DFT results

the gas-phase oxidative addition Ir(MeCp) + CH3OH → IrH(CH3O)(MeCp); ωB97X-D3(BJ); singlet TS entropy relative to isolated reactants (T = 298 K, p = 1 bar): -179.2 J/(mol K); ΔZPE‡ (singlet, relative to separated reactants): -4.8 kJ mol⁻¹
the gas-phase protolysis IrF6 + N2H4 → Ir(NH2NH)F5 + HF; ωB97X-D3(BJ); activation entropy at 298 K and 1 bar (from separated reactants, quartet path): -125.1 J/(mol K); zero-point contribution to the activation enthalpy (from separated reactants, quartet path): -4.7 kJ/mol
oxidative addition reaction Co(CH₂CHCH₂)(CO)₂ + Si₂H₆ → Co(CH₂CHCH₂)(SiH₃)₂(CO)₂ in the gas phase; ωB97X-D3(BJ); singlet TS entropy relative to isolated reactants (T = 298 K, p = 1 bar): -172.3 J/(mol K); ΔZPE‡ (singlet, relative to separated reactants): 7.8 kJ mol⁻¹
gas-phase reaction between RhCl(PF₃)₂ and CH₃ yielding Rh(PF₃)₂ and CH₃Cl by abstraction; ωB97X-D3(BJ); Δ‡S at 298 K and 1 bar (doublet PES, referenced to separated reactants): -134.1 J/(mol K); ΔZPE‡ (doublet, relative to separated reactants): 12.2 kJ mol⁻¹
MoF₆ + N₂H₄ → Mo(NH₂NH)F₅ + HF (gas-phase protonolysis); ωB97X-D3(BJ); singlet TS entropy relative to isolated reactants (T = 298 K, p = 1 bar): -163.7 J/(mol K); ΔZPE‡ (singlet, relative to separated reactants): 2.4 kJ mol⁻¹
gas-phase reaction MoOF4 + Si(NH2)4 → Mo(OSi(NH2)3)(NH2)F4, second reactant: a molecular model of an amino group; surface modeled: silicon nitride; ωB97X-D3(BJ) (ωB97X-V for some structures); singlet TS entropy relative to isolated reactants (T = 298 K, p = 1 bar): -173.0 J/(mol K); ΔZPE‡ (singlet, relative to separated reactants): 5.5 kJ mol⁻¹
abstraction WOF₄(g) + H(g) → WOF₃(g) + HF(g); ωB97X-D3(BJ); Δ‡S at 298 K and 1 bar (doublet PES, referenced to separated reactants): -80.0 J/(mol K); ΔZPE‡ (doublet, relative to separated reactants): 4.2 kJ mol⁻¹
gas-phase reaction CoCp2 + SiH(NH2)3 → CoHCp + Si(NH2)3(cyclo[CHCHCHCHCH]), second reactant: a molecular model of a hydride on nitride; surface modeled: silicon nitride; ωB97X-D3(BJ) (remark: another of the model's groups binds in the highest saddle, which may lie too low); activation entropy at 298 K and 1 bar (from separated reactants, quartet path): -186.5 J/(mol K); zero-point contribution to the activation enthalpy (from separated reactants, quartet path): 10.7 kJ/mol
gas-phase reaction Ru(C2H5)Cp(CO) + Si(OH)2(OSiH3)2 → RuH(OSi(OH)(OSiH3)2)(C2H5)Cp(CO), second reactant: a molecular model of a geminal silanol; surface modeled: silica; ωB97X-D3(BJ); singlet TS entropy relative to isolated reactants (T = 298 K, p = 1 bar): -209.9 J/(mol K); ΔZPE‡ (singlet, relative to separated reactants): -2.2 kJ mol⁻¹
gas-phase reaction Hf(CH3)2Cp2 + SiH(OSiH3)3 → Hf(Si(OSiH3)3)(CH3)2Cp + CpH, second reactant: a molecular model of a hydride; surface modeled: silica; ωB97X-D3(BJ); singlet TS entropy relative to isolated reactants (T = 298 K, p = 1 bar): -233.0 J/(mol K); ΔZPE‡ (singlet, relative to separated reactants): 12.8 kJ mol⁻¹
silylation channel of the gas-phase GaF₃ + SiH₂Cl₂ reaction leading to Ga(SiHCl₂)F₂ + HF; ωB97X-D3(BJ); singlet TS entropy relative to isolated reactants (T = 298 K, p = 1 bar): -147.6 J/(mol K); ΔZPE‡ (singlet, relative to separated reactants): -5.1 kJ mol⁻¹
the gas-phase silylation AlH(CH3)2 + SiH2Cl2 → Al(SiHCl2)(CH3)2 + H2; ωB97X-D3(BJ); singlet TS entropy relative to isolated reactants (T = 298 K, p = 1 bar): -165.9 J/(mol K); ΔZPE‡ (singlet, relative to separated reactants): 2.2 kJ mol⁻¹
gas-phase reaction Hf(CH3)2Cp2 + Si(NH2)4 → Hf(NHSi(NH2)3)(CH3)Cp2 + CH4, second reactant: a molecular model of an amino group; surface modeled: silicon nitride; ωB97X-D3(BJ); singlet TS entropy relative to isolated reactants (T = 298 K, p = 1 bar): -204.6 J/(mol K); ΔZPE‡ (singlet, relative to separated reactants): 1.5 kJ mol⁻¹
gas-phase reaction CH3CH2SH + cyclo[OSiH2OSiH2] → CH3CH2SSiH2OSiH2OH, second reactant: a molecular model of a siloxane ring of two Si; surface modeled: silica; ωB97X-D3(BJ); singlet TS entropy relative to isolated reactants (T = 298 K, p = 1 bar): -161.1 J/(mol K); ΔZPE‡ (singlet, relative to separated reactants): -2.7 kJ mol⁻¹
gas-phase reaction Ti(N(CH3)2)4 + Si(NH2)4 → Ti(NHSi(NH2)3)(N(CH3)2)3 + HN(CH3)2, second reactant: a molecular model of an amino group; surface modeled: silicon nitride; ωB97X-D3(BJ) (remark: another of the model's groups binds in the highest saddle, which may lie too low); singlet TS entropy relative to isolated reactants (T = 298 K, p = 1 bar): -227.9 J/(mol K); ΔZPE‡ (singlet, relative to separated reactants): 3.2 kJ mol⁻¹
gas-phase abstraction Ru(PhEt)(chd) + CH3 → Ru(cyclo[C(CH2CH2)CHCHCHCHCH])(chd) + CH4, PhEt: ethylbenzene, chd: 1,3-cyclohexadiene; ωB97X-D3(BJ); Δ‡S at 298 K and 1 bar (doublet PES, referenced to separated reactants): -134.1 J/(mol K); ΔZPE‡ (doublet, relative to separated reactants): -3.9 kJ mol⁻¹
gas-phase protolysis NiCp2 + HCl → NiCpCl + CpH; ωB97X-D3(BJ); triplet-path activation entropy from the free reactants (298 K, 1 bar): -122.5 J/(mol K); ΔZPVE from separated reactants to the transition state on the triplet PES: -2.7 kJ mol⁻¹
TaF₅ + HCOOH → Ta(HCOO)F₄ + HF (gas-phase protonolysis); ωB97X-D3(BJ); singlet TS entropy relative to isolated reactants (T = 298 K, p = 1 bar): -178.0 J/(mol K); ΔZPE‡ (singlet, relative to separated reactants): 2.1 kJ mol⁻¹
gas-phase ligand exchange between Ir(CH₂CHCH₂)(CO)₃ and SiH₂Cl₂ to form IrCl(CO)₃ and SiH₂ClCH₂CHCH₂; ωB97X-D3(BJ); singlet TS entropy relative to isolated reactants (T = 298 K, p = 1 bar): -182.8 J/(mol K); ΔZPE‡ (singlet, relative to separated reactants): 4.0 kJ mol⁻¹
gas-phase reaction Ru(chd)(CO)2 + Si(OH)2(OSiH3)2 → RuH(OSi(OH)(OSiH3)2)(chd)(CO)2, second reactant: a molecular model of a geminal silanol; surface modeled: silica; chd: 1,3-cyclohexadiene; ωB97X-D3(BJ); singlet TS entropy relative to isolated reactants (T = 298 K, p = 1 bar): -214.7 J/(mol K); ΔZPE‡ (singlet, relative to separated reactants): -6.1 kJ mol⁻¹
AlF₃ + HCOOH → Al(HCOO)F₂ + HF (gas-phase protonolysis); ωB97X-D3(BJ); singlet TS entropy relative to isolated reactants (T = 298 K, p = 1 bar): -158.1 J/(mol K); ΔZPE‡ (singlet, relative to separated reactants): 1.2 kJ mol⁻¹
the gas-phase abstraction Ir(MeCp)(cod) + CH3 → Ir(cyclo[C(CH2)CHCHCHCH])(cod) + CH4, cod: 1,5-cyclooctadiene; ωB97X-D3(BJ); Δ‡S at 298 K and 1 bar (doublet PES, referenced to separated reactants): -146.4 J/(mol K); ΔZPE‡ (doublet, relative to separated reactants): -2.4 kJ mol⁻¹
gas-phase reaction CH3C(O)OH + Si(OH)3(Si(OH)3) → SiH(OH)3 + Si(OH)3(OC(O)(CH3)), second reactant: a molecular model of an oxygen vacancy, which is an Si-Si bond; surface modeled: silica; ωB97X-D3(BJ); singlet TS entropy relative to isolated reactants (T = 298 K, p = 1 bar): -204.1 J/(mol K); ΔZPE‡ (singlet, relative to separated reactants): 2.8 kJ mol⁻¹
the gas-phase reaction SiCl3(CH2CH2CH3) + Si(OH)(CH3)(OSiH3)2 → Si(CH3)(OSiH3)2(OSiCl2(CH2CH2CH3)) + HCl, second reactant: a molecular model of a silanol beside a methyl; surface modeled: a low-k organosilicate; ωB97X-D3(BJ); singlet TS entropy relative to isolated reactants (T = 298 K, p = 1 bar): -231.6 J/(mol K); ΔZPE‡ (singlet, relative to separated reactants): 3.8 kJ mol⁻¹
gas-phase reaction between HfCl₄ and CH₃ yielding HfCl₃ and CH₃Cl by abstraction; ωB97X-D3(BJ); Δ‡S at 298 K and 1 bar (doublet PES, referenced to separated reactants): -117.7 J/(mol K); ΔZPE‡ (doublet, relative to separated reactants): 15.1 kJ mol⁻¹
gas-phase reaction MoOF4 + cyclo[OSiH2OSiH2OSiH2OSiH2] → MoO(OSiH2OSiH2OSiH2OSiH2F)F3, second reactant: a molecular model of a siloxane ring of four Si; surface modeled: silica; ωB97X-D3(BJ) (ωB97X-V for some structures); singlet TS entropy relative to isolated reactants (T = 298 K, p = 1 bar): -184.3 J/(mol K); ΔZPE‡ (singlet, relative to separated reactants): 3.4 kJ mol⁻¹
MoCl₅ + N₂H₄ → Mo(NH₂NH)Cl₄ + HCl (gas-phase protonolysis); ωB97X-D3(BJ); Δ‡S at 298 K and 1 bar (doublet PES, referenced to separated reactants): -184.5 J/(mol K); ΔZPE‡ (doublet, relative to separated reactants): -6.4 kJ mol⁻¹
gas-phase ligand exchange between Ni(TMEDA)Cl₂ and Si₂H₆ to give NiH(TMEDA)Cl and SiH₃SiH₂Cl, tmeda: tetramethylethylenediamine; ωB97X-D3(BJ); triplet-path activation entropy from the free reactants (298 K, 1 bar): -179.8 J/(mol K); ΔZPVE from separated reactants to the transition state on the triplet PES: 5.4 kJ mol⁻¹
gas-phase protolysis Rh(acac)(cod) + HCOOH → Rh(HCOO)(cod) + Hacac, Hacac: acetylacetone (enol), acac: acetylacetonate, cod: 1,5-cyclooctadiene; ωB97X-D3(BJ); singlet TS entropy relative to isolated reactants (T = 298 K, p = 1 bar): -174.0 J/(mol K); ΔZPE‡ (singlet, relative to separated reactants): -8.0 kJ mol⁻¹
gas-phase reaction HfCpCl3 + SiF(OH)(OSiH3)2 → Hf(OSiF(OSiH3)2)CpCl2 + HCl, second reactant: a molecular model of a silanol beside a fluoride; surface modeled: silica; ωB97X-D3(BJ); singlet TS entropy relative to isolated reactants (T = 298 K, p = 1 bar): -238.2 J/(mol K); ΔZPE‡ (singlet, relative to separated reactants): -5.4 kJ mol⁻¹
the gas-phase reaction MoOF4 + cyclo[OSiH2OSiH2] → MoO(OSiH2OSiH2F)F3, second reactant: a molecular model of a siloxane ring of two Si; surface modeled: silica; ωB97X-D3(BJ); singlet TS entropy relative to isolated reactants (T = 298 K, p = 1 bar): -165.0 J/(mol K); ΔZPE‡ (singlet, relative to separated reactants): 4.4 kJ mol⁻¹
abstraction SnCl₂(g) + H(g) → SnCl(g) + HCl(g); ωB97X-D3(BJ); Δ‡S at 298 K and 1 bar (doublet PES, referenced to separated reactants): -90.0 J/(mol K); ΔZPE‡ (doublet, relative to separated reactants): 8.9 kJ mol⁻¹